With SOGGA11, we obtain for Cd substituting for In (next to 3 Bi, 6 In and 3 Sn) in In3SnBi [C2/m] (1 in 18) (remark: doubtful) an electronic DOS in a window of about ±0.4 eV centered on the Fermi energy of 0.462 states/eV per atom. Calculations on the (11-20) surface of NiCu5 [P-3m1] (3.8 Å film) with HSE12s (remark: doubtful) yield an electron work function of 4.2 eV.